DFT results

OH-terminated amorphous SiO<sub>2</sub> (4.1 OH nm⁻²), MoF6 adsorbed on a full inhibitor layer of (dimethylamino)trimethylsilane (bound by SiMe3(NMe2) + H* → SiC3H9* + C2H7N; 2.8 per nm²), less one molecule per cell,, surface cell area 1.45 nm² by r²SCAN+rVV10 (remark: one patch of a glass that a learned potential made; the slab has a lower form) => shortest fluorine–hydrogen distance, from the molecule to an inhibitor 2.35 Å, height of the precursor Mo atom above the topmost heavy atom of the undisturbed layer 0.1 Å, Bader net charge of the adsorbate -0.05 e
Si(100)-(2×1), with one NH2 and one H on each dimer, and every NH2 on the same side of the row, reaction NH2* + BuSH → SBu* + NH3 (BuSH = butanethiol), 1.18 nm² cell, gas at 10 Pa by transition-state theory on r²SCAN+rVV10 (remark: this method missed its lab check on sticking probabilities) => log₁₀ of the net reaction rate per surface site (s⁻¹) at 150 °C, side reactions ignored -3.5, log₁₀ of the net reaction rate per surface site (s⁻¹) at 250 °C, side reactions ignored -3.3, log₁₀ of the net reaction rate per surface site (s⁻¹) at 350 °C, side reactions ignored -3.1, log₁₀ of the net reaction rate per surface site (s⁻¹) at 450 °C, side reactions ignored -3.0